Computed values

We ran HSE06 on orthorhombic KCuSnSe₃ (P222₁, No. 17) and found that its average volume per atom is 27 Å³/atom. When MoO3·2H2O (P21) is calculated with r2SCAN+rVV10, the average volume per atom is 9 Å³/atom. When orthorhombic Ca₃Pt (Cmcm, No. 63) is calculated with r²SCAN, the average volume per atom is 31 Å³/atom. We ran r2SCAN+rVV10 on PdTiS2 (P3m1) and found that its average volume per atom is 17 Å³/atom.